C6H6 adsorbed on Al-terminated γ-TiAl(110), 1.83 nm² cell / rev-vdW-DF2 / work function (0.5 per nm²): 4.07 eV / mean Bader charge per adsorbate (0.5 per nm²): -0.04 e / work function (1.1 per nm²): 3.96 eV / mean Bader charge per adsorbate (1.1 per nm²): -0.05 e / work function (1.6 per nm²): 3.90 eV / mean Bader charge per adsorbate (1.6 per nm²): -0.05 e
clean Cu(100) surface after uptake of 11.8 H atoms/nm², 1.01 nm² cell / rev-vdW-DF2//r2SCAN+rVV10 (remark: r2SCAN+rVV10 missed its lab check on level shifts) / work function: 4.91 eV / change in work function from the unmodified surface: 0.15 eV
pseudomorphic Au/Nb(100), 2 monolayers / r2SCAN+rVV10 / work function: 4.42 eV / shortest distance from the first layer to substrate Nb: 2.81 Å / Bader charge per atom of the first layer: -0.62 e / magnitude of the top layer's Hirshfeld spin moment per atom: 0.00 μB / top layer's d-band centre relative to the Fermi level: -3.78 eV
layer of adsorbed SiH3 on Mo/Si-terminated tetragonal MoSi2(110), 1.25 nm² cell / rev-vdW-DF2 / work function (0.8 per nm²): 4.50 eV / mean Bader charge per adsorbate (0.8 per nm²): -0.21 e / work function (2.4 per nm²): 4.52 eV / mean Bader charge per adsorbate (2.4 per nm²): -0.18 e / work function (3.2 per nm²): 4.51 eV / mean Bader charge per adsorbate (3.2 per nm²): -0.18 e
MoP (P-6m2, hexagonal), free-standing [2-1-10] nanowire (d = 1.58 nm), 44 atoms per repeat, as Mo22P22 / RPBE on rescaled r2SCAN geometries (remark: this method missed its lab check on elements' work functions) / work function: 4.36 eV
CH3O-covered Ru(0001), 1.02 nm² cell / rev-vdW-DF2 / work function (8.8 per nm²): 3.33 eV / mean Bader charge per adsorbate (8.8 per nm²): -0.51 e / work function (9.8 per nm²): 3.36 eV / mean Bader charge per adsorbate (9.8 per nm²): -0.49 e / work function (10.8 per nm²): 3.43 eV / mean Bader charge per adsorbate (10.8 per nm²): -0.49 e
NbAs (I41md, tetragonal), free-standing (001) slab, 1.77 nm thick,, 12 atomic layers, unlike faces with the top one Nb-terminated, with 8.3 H atoms/nm² adsorbed in an ordered layer on the top face / PBEsol on rescaled r2SCAN geometries (remark: this method missed its lab check on elements' work functions) / work function (mean of the top and bottom faces): 5.16 eV
clean Mo(110) surface after uptake of 7.2 N atoms/nm², 0.84 nm² cell / rev-vdW-DF2//r2SCAN+rVV10 (remark: r2SCAN+rVV10 missed its lab check on level shifts) / work function: 5.33 eV / change in work function from the unmodified surface: 0.55 eV
Pt (Fm-3m, cubic), free-standing [100] nanowire (d = 0.44 nm), 4 atoms per repeat / r2SCAN on rescaled PBEsol geometries (remark: this method missed its lab check on elements' work functions) / work function: 5.05 eV
initially bare Al(111), after adsorbing 14.5 F per nm², 0.83 nm² cell / RPBE//r2SCAN+rVV10 (remark: a rebuilt layer, which a real surface needn't reach; r2SCAN+rVV10 missed its lab check on level shifts) / work function: 5.26 eV / change in work function from the unmodified surface: 1.24 eV
an adlayer of NO on Si-terminated TaSi2(10-12), 1.53 nm² cell / rev-vdW-DF2 (remark: the surface itself rearranges; at best metastable in rev-vdW-DF2; the program warned about an electronic state) / work function (9.8 per nm²): 6.15 eV / mean Bader charge per adsorbate (9.8 per nm²): -1.66 e
pseudomorphic Ru/Zn(0001), 3 monolayers / r2SCAN+rVV10 / work function: 5.41 eV / shortest distance from the first layer to substrate Zn: 2.68 Å / Bader charge per atom of the first layer: -0.10 e / magnitude of the top layer's Hirshfeld spin moment per atom: 0.00 μB / top layer's d-band centre relative to the Fermi level: -1.71 eV
adlayer of EtCp on Si-terminated CoSi2(111), 1.49 nm² cell / rev-vdW-DF2 (remark: lies above a mixture of thinner and denser layers in rev-vdW-DF2) / work function (3.4 per nm²): 3.71 eV / mean Bader charge per adsorbate (3.4 per nm²): -0.96 e
AlNi (Pm-3m, cubic), free-standing (100) slab, 0.72 nm thick,, 5 atomic layers, both faces Al-terminated, with 6.1 F atoms/nm² adsorbed in an ordered layer on the top face / DFT-r2SCAN (remark: this method missed its lab check on elements' work functions) / work function (mean of the top and bottom faces): 4.86 eV
H adlayer on CsCl-type RuSi (110) with a mixed Ru–Si termination, 0.97 nm² cell / rev-vdW-DF2 (remark: the surface itself rearranges) / work function (20.6 per nm²): 4.60 eV / mean Bader charge per adsorbate (20.6 per nm²): -0.25 e / work function (23.7 per nm²): 4.37 eV / mean Bader charge per adsorbate (23.7 per nm²): -0.26 e
clean Ir(111) surface after uptake of 3.9 Br atoms/nm², 0.76 nm² cell / r2SCAN+rVV10 (remark: this method missed its lab check on level shifts) / work function: 4.68 eV / change in work function from the unmodified surface: -0.97 eV